An O atom (bonded to 2 Ga and 1 Zn; 3.69 Å from the defect) at interstitial H (charge +1; as a hydroxyl; nearest metals Ga at 2.5 Å, In at 2.7 Å, Zn at 3.0 Å, In at 3.2 Å and Ga at 3.6 Å) in amorphous InGaZnO4 cooled from the melt at 270 K/ps was studied in DFT-r2SCAN (remark: such values missed their lab check; a learned potential made the glass), where its oxygen-17 quadrupolar coupling C_Q equals 4.59 MHz and its quadrupolar asymmetry equals 0.36.